DFT results

Formula; Case; Functional; Remark; Result
aqueous Si–Si hydrolysis of the silicon model cluster Si(SiH3)2(OH)–SiH3; +3 explicit H2O, pure H2O, associative; DLPNO-CCSD(T)/CBS//B3LYP-D4 plus ωB97M-V/SMD solvation; this method missed its lab check; "relative Gibbs energy of the pre-reactive complex (25 °C, separated reactants as zero) 14.5 kJ mol⁻¹; Gibbs energy change at 25 °C on going from the separated reactants to transition state 1 (Si-O formation accompanied by 2 H transfers) 110.8 kJ mol⁻¹; G(adduct intermediate) − G(separated reactants) at 25 °C 110.3 kJ mol⁻¹; ΔG(25 °C) for separated reactants → TS2 (2 H transfers accompanying Si–Si cleavage) 119.2 kJ mol⁻¹; ΔG_PC relative to isolated reactants (T = 25 °C) -69.9 kJ mol⁻¹"
HF2⁻ attack on cluster-modeled low-k organosilicate (Si(OSiH3)3-CH3) in water with Si-C bond rupture; 3 extra explicit H2O, [etchant] = 1 M, associative pathway; r2SCAN-D4/SMD//B3LYP-D4; this method missed its lab check; "relative Gibbs energy of the pre-reactive complex (25 °C, separated reactants as zero) 29.9 kJ mol⁻¹; G(TS1) − G(separated reactants) for Si–F formation at 25 °C 57.1 kJ mol⁻¹; G(adduct intermediate) − G(separated reactants) at 25 °C 49.4 kJ mol⁻¹; Gibbs free energy change ΔG on going from the separated reactants to the second TS (Si–C scission and hydrogen transfer) at 25 °C 146.6 kJ mol⁻¹; ΔG_PC relative to isolated reactants (T = 25 °C) -89.9 kJ mol⁻¹"
HF2⁻ attack on a SiH2(GeH3)-GeH3 cluster representing SiGe with Si–Ge bond rupture in aqueous medium; 3 extra explicit H2O, [etchant] = 1 M, associative pathway; ωB97M-V/C-PCM//B3LYP-D4; this method missed its lab check; "relative Gibbs energy of the pre-reactive complex (25 °C, separated reactants as zero) 40.9 kJ mol⁻¹; G(TS1) − G(separated reactants) for Si–F formation at 25 °C 53.9 kJ mol⁻¹; ΔG(INT1, adduct) at 25 °C relative to separated reactants 50.7 kJ mol⁻¹; ΔG(IM2) relative to isolated reactants (bond cleaved, new group on central atom, T = 25 °C) 71.1 kJ mol⁻¹; ΔG(25 °C) for separated reactants → TS3 (H transfer accompanying Si–F formation) 77.7 kJ mol⁻¹; ΔG(isolated reactants → IM3) at 25 °C (bond broken and new group on the center in IM3) 79.7 kJ mol⁻¹"
Si-H cleavage reaction between the HF2⁻ anion and SiGe in aqueous media (cluster model: Si(GeH3)F2-H); 3 extra explicit H2O, [etchant] = 1 M, associative pathway; ωB97M-V/C-PCM//B3LYP-D4; this method missed its lab check; "relative Gibbs energy of the pre-reactive complex (25 °C, separated reactants as zero) 26.0 kJ mol⁻¹; ΔG(INT1, adduct) at 25 °C relative to separated reactants -0.8 kJ mol⁻¹; Gibbs free energy of TS2 (Si–F bond formation with H transfer) relative to the separated reactants at 25 °C 25.3 kJ mol⁻¹; Gibbs free energy change from the separated reactants to the second intermediate, an adduct, at 25 °C 24.9 kJ mol⁻¹; Gibbs energy of the third transition state relative to the separated reactants (Si-H breaks and H transfer, 25 °C) 28.1 kJ/mol; ΔG_PC relative to isolated reactants (T = 25 °C) -116.1 kJ mol⁻¹"
F⁻-mediated splitting of SiH2F-GeH3 (SiGe model cluster) at its Si–Ge bond under aqueous conditions; 3 extra explicit H2O, [etchant] = 1 M, associative pathway; PBE0-D3(BJ)/SMD//B3LYP-D4; this method missed its lab check; "relative Gibbs energy of the pre-reactive complex (25 °C, separated reactants as zero) 38.6 kJ mol⁻¹; ΔG(INT1, adduct) at 25 °C relative to separated reactants 5.6 kJ mol⁻¹; Gibbs free energy change from the separated reactants to the second intermediate, an adduct, at 25 °C 47.8 kJ mol⁻¹; Gibbs free energy of TS3 (Si-Ge bond cleavage) relative to the separated reactants at 25 °C 53.6 kJ mol⁻¹; ΔG(isolated reactants → IM3) at 25 °C (bond broken and new group on the center in IM3) 29.6 kJ mol⁻¹; G(TS4) − G(separated reactants) for H transfer at 25 °C 33.7 kJ mol⁻¹"
aqueous cleavage of the Si-N bond of Si(OH)3-NH2 (a cluster model of silicon nitride) by acetic acid; 3 extra explicit H2O, [etchant] = 1 M, associative pathway; ωB97M-V/SMD//B3LYP-D4; this method missed its lab check; "relative Gibbs energy of the pre-reactive complex (25 °C, separated reactants as zero) 9.1 kJ mol⁻¹; G(TS1) − G(separated reactants) for Si–O formation at 25 °C 17.6 kJ mol⁻¹; G(adduct intermediate) − G(separated reactants) at 25 °C -14.9 kJ mol⁻¹; G(TS2) − G(separated reactants) for the Si–N bond-breaking step at 25 °C 10.1 kJ mol⁻¹; ΔG_PC relative to isolated reactants (T = 25 °C) -14.3 kJ mol⁻¹"
Zr-N scission by OH⁻ at an oxidized Zr nitride surface (aqueous, cluster model Zr(OH)3-NHZr(OH)3); 3 extra explicit H2O, [etchant] = 1 M, hydrolysis pathway; r2SCAN-D4/SMD//B3LYP-D4; "this method missed its lab check; includes the metal's uptake of water; the metal may hold too few waters; forms with a further bridge, which can be much lower, were left out"; "relative Gibbs energy of the pre-reactive complex (25 °C, separated reactants as zero) -151.4 kJ mol⁻¹; ΔG_PC relative to isolated reactants (T = 25 °C) -184.6 kJ mol⁻¹"
Hf–N bond scission in Hf(OH)3-NHHf(OH)3 (oxidized Hf nitride surface cluster) by aqueous HF in the presence of H3O⁺; reactants plus 3 explicit H2O, preformed etchant complex conc. 1 M, incoming group attaches to the metal first; LC-ωPBE-D3(BJ)/SMD//B3LYP-D4; "this method missed its lab check; includes the metal's uptake of water; the metal may hold too few waters; forms with a further bridge, which can be much lower, were left out"; "relative Gibbs energy of the pre-reactive complex (25 °C, separated reactants as zero) -198.7 kJ mol⁻¹; G(TS1) − G(separated reactants) for Hf–F formation at 25 °C -166.2 kJ mol⁻¹; ΔG of the intermediate vs. separated reactants (bond intact, new ligand other than H2O on the metal, 25 °C) -248.0 kJ mol⁻¹; ΔG_PC relative to isolated reactants (T = 25 °C) -312.3 kJ mol⁻¹"
aqueous cleavage of the Si-O bond of Si(OPO(OH)2)(OSiH3)2-OSiH3 (a cluster model of SiO2) by OH⁻; 3 extra explicit H2O, [etchant] = 1 M, associative pathway; LC-ωPBE-D3(BJ)/SMD//B3LYP-D4; this method missed its lab check; "relative Gibbs energy of the pre-reactive complex (25 °C, separated reactants as zero) -74.5 kJ mol⁻¹; relative Gibbs energy of TS1 (Si-O bond forming and H transfer, 25 °C, separated reactants taken as zero) -42.2 kJ mol⁻¹; G(adduct intermediate) − G(separated reactants) at 25 °C -55.6 kJ mol⁻¹; Gibbs free energy of TS2 (Si–O bond cleavage with H transfer) relative to the separated reactants at 25 °C -33.1 kJ mol⁻¹; ΔG_PC relative to isolated reactants (T = 25 °C) -78.8 kJ mol⁻¹"
aqueous cleavage of the Si-Si bond of SiH-Si under the dimer of a nine-atom cage cut from Si(100) and capped with H (a cluster model of silicon) by HF; 3 additional explicit water molecules, 1 M etchant, direct pathway without adduct formation; LC-ωPBE-D3(BJ)/SMD//B3LYP-D4; this method missed its lab check; "relative Gibbs energy of the pre-reactive complex (25 °C, separated reactants as zero) 25.7 kJ mol⁻¹; ΔG of the intermediate vs. separated reactants (bond broken, new group bound to the center, 25 °C) 124.5 kJ mol⁻¹; Gibbs free energy of TS2 (2 H transfers) relative to the separated reactants at 25 °C 131.2 kJ mol⁻¹; ΔG_PC relative to isolated reactants (T = 25 °C) -24.5 kJ mol⁻¹"
OH⁻ attack on a Si(OH)3-NHSi(CH3)3 cluster representing SiCN with Si–N bond rupture in aqueous medium; 3 extra explicit H2O, [etchant] = 1 M, associative pathway; r2SCAN-D4/SMD//B3LYP-D4; this method missed its lab check; "relative Gibbs energy of the pre-reactive complex (25 °C, separated reactants as zero) -10.3 kJ mol⁻¹; G(TS1) − G(separated reactants) for Si–O formation at 25 °C 41.1 kJ mol⁻¹; ΔG(INT1, adduct) at 25 °C relative to separated reactants 24.4 kJ mol⁻¹; ΔG(separated reactants → TS2) at 25 °C (H transfer) 42.7 kJ mol⁻¹; Gibbs free energy change from the separated reactants to the second intermediate, an adduct, at 25 °C 26.6 kJ mol⁻¹; free energy of the third transition state (Si-N bond breaking with hydrogen transfer) with respect to the isolated reactants at 25 °C 29.0 kJ mol⁻¹"
the aqueous cleavage of the Si-O bond of Si(OH)F2-OSi(OH)3 (a cluster model of SiO2) by water (helped by H3PO4); 3 further explicit waters, etchant at 1 mol/L, associative path; ωB97M-V/C-PCM//B3LYP-D4; this method missed its lab check; "relative Gibbs energy of the pre-reactive complex (25 °C, separated reactants as zero) 11.8 kJ mol⁻¹; G(TS1) − G(separated reactants) for Si–O formation at 25 °C 30.7 kJ mol⁻¹; ΔG(INT1, adduct) at 25 °C relative to separated reactants 15.4 kJ mol⁻¹; ΔG(separated reactants → TS2) at 25 °C (H transfer) 39.6 kJ mol⁻¹; Gibbs free energy change from the separated reactants to the second intermediate, an adduct, at 25 °C 39.9 kJ mol⁻¹; Gibbs free energy of the third intermediate (adduct) relative to the separated reactants at 25 °C 56.9 kJ mol⁻¹"
aqueous cleavage of the Si-Cl bond of Si(SiH3)3-Cl (a cluster model of silicon after a halogen's etch) by water (helped by NH4⁺); 3 additional explicit water molecules, 1 M etchant, direct pathway without adduct formation; r2SCAN-D4/SMD//B3LYP-D4; this method missed its lab check; "relative Gibbs energy of the pre-reactive complex (25 °C, separated reactants as zero) 30.8 kJ mol⁻¹; free-energy barrier from the separated reactants for Si–O bond formation and Si–Cl bond cleavage with hydrogen transfer at 25 °C 43.9 kJ mol⁻¹; ΔG_PC relative to isolated reactants (T = 25 °C) 7.2 kJ mol⁻¹"
aqueous cleavage of the Al-O bond of [AlF2(H2O)3-OH2]⁺ by water; extra explicit H2O: 3, medium: pure water, reaction: water exchange; ωB97M-V/SMD//B3LYP-D4; this method missed its lab check; "relative Gibbs energy of the pre-reactive complex (25 °C, separated reactants as zero) -4.1 kJ mol⁻¹; transition-state Gibbs energy with respect to the separated reactants (Al–O scission, 25 °C) 27.9 kJ mol⁻¹; ΔG_PC relative to isolated reactants (T = 25 °C) -5.1 kJ mol⁻¹"
Si–N bond cleavage by H3PO4 together with H3O⁺ in the silicon nitride cluster model SiF3-NHSiH3 in aqueous solution; associative mechanism, 3 additional explicit waters, preformed etchant complex at 1 mol/L; ωB97M-V/C-PCM//B3LYP-D4; this method missed its lab check; "relative Gibbs energy of the pre-reactive complex (25 °C, separated reactants as zero) 35.1 kJ mol⁻¹; ΔG(INT1, adduct) at 25 °C relative to separated reactants 31.7 kJ mol⁻¹; ΔG(separated reactants → TS2) at 25 °C (H transfer) 48.7 kJ mol⁻¹; Gibbs free energy change from the separated reactants to the second intermediate, an adduct, at 25 °C -4.2 kJ mol⁻¹; ΔG(25 °C) for separated reactants → TS3 (H transfer accompanying Si–O formation) -6.3 kJ mol⁻¹; Gibbs free energy of the third intermediate (adduct) relative to the separated reactants at 25 °C -33.5 kJ mol⁻¹"
aqueous cleavage of the Si-Si bond of SiH2(OH)-SiH2PH2 (a cluster model of phosphorus-doped silicon) by water; direct pathway with no adduct intermediate, in pure water, 3 extra water molecules treated explicitly; DLPNO-CCSD(T)/CBS//B3LYP-D4 plus ωB97M-V/SMD solvation; this method missed its lab check; "relative Gibbs energy of the pre-reactive complex (25 °C, separated reactants as zero) 19.3 kJ mol⁻¹; first-step activation free energy measured from the separated reactants (Si–O formation with Si–Si scission and H transfer, 25 °C) 114.8 kJ mol⁻¹; ΔG of the intermediate vs. separated reactants (bond broken, new group bound to the center, 25 °C) 91.7 kJ mol⁻¹; ΔG(separated reactants → TS2) at 25 °C (H transfer) 95.0 kJ mol⁻¹; ΔG_PC relative to isolated reactants (T = 25 °C) -82.2 kJ mol⁻¹"